First-principles data

r2SCAN gives YFeCoSi2 (yttrium iron cobalt silicide) (#129) (remark: the magnetic order is undecided) a largest atomic moment of 2.53 μB, a magnetisation of 0.00 T, a size of the spin polarisation at Fermi level of 0.0 % and a lead of parallel spins over the best other order of -3.3 meV per magnetic atom.

r2SCAN+U+rVV10 predicts that MnTi2Cl6 (manganese titanium chloride) (#164) has a largest atomic moment of 4.50 μB and a magnetisation of 0.00 T.

r2SCAN+U gives iron(III) fluoride (#139) a largest atomic moment of 4.08 μB, a magnetisation of 0.00 T and a lead of parallel spins over the best other order of -153 meV per magnetic atom. As measured, FeF3 (R-3c) has a saturation magnetisation of 0.00402 T (300 K, weak ferromagnetic moment). As measured, FeF3 (pyrochlore, Fd-3m) has an ordered moment of 3.32 μB (for Fe, neutron diffraction).

r2SCAN predicts that GdPdPt2 intermetallic (#123) has a largest atomic moment of 7.01 μB, a magnetisation of 0.00 T, a size of the spin polarisation at Fermi level of 0.0 % and a lead of parallel spins over the best other order of -4 meV per magnetic atom.

r2SCAN+U predicts that Mn2FeO2(AsO4) (#2) has a largest atomic moment of 4.12 μB, a magnetisation of 0.49 T and a lead of parallel spins over the best other order of -131 meV per magnetic atom.

PBE gives GdInBi intermetallic (#129) a largest atomic moment of 6.93 μB, a magnetisation of 0.00 T, a size of the spin polarisation at Fermi level of 0.0 % and a lead of parallel spins over the best other order of -3 meV per magnetic atom.

PBE gives CuPtF6 (copper platinum fluoride) (#2) a largest atomic moment of 0.65 μB, a magnetisation of 0.11 T, a size of the spin polarisation at Fermi level of 100 % and a lead of parallel spins over the best other order of 1 meV per magnetic atom.

r2SCAN predicts that AgPtO3 (silver platinum oxide) (#227) has a largest atomic moment of 0.20 μB, a magnetisation of 0.18 T, a size of the spin polarisation at Fermi level of 96 % and a lead of parallel spins over the best other order of 12.3 meV per magnetic atom.

PBE predicts that FeBe3 intermetallic (#194) has a largest atomic moment of 1.06 μB, a magnetisation of 0.00 T, a size of the spin polarisation at Fermi level of 0.0 % and a lead of parallel spins over the best other order of -15 meV per magnetic atom.

r2SCAN+U predicts that Zn2Fe9GaO16 (zinc iron gallium oxide) (#6) has a largest atomic moment of 4.00 μB, a magnetisation of 1.35 T and a lead of parallel spins over the best other order of -39 meV per magnetic atom.

r2SCAN predicts that U2B3C2 (#65) has a largest atomic moment of 1.70 μB, a magnetisation of 0.00 T, a size of the spin polarisation at Fermi level of 0.0 % and a lead of parallel spins over the best other order of -100 meV per magnetic atom.

r2SCAN+U gives CrVBr6 (Fdd2) a largest atomic moment of 2.93 μB, a magnetisation of 0.26 T and a lead of parallel spins over the best other order of 2 meV per magnetic atom.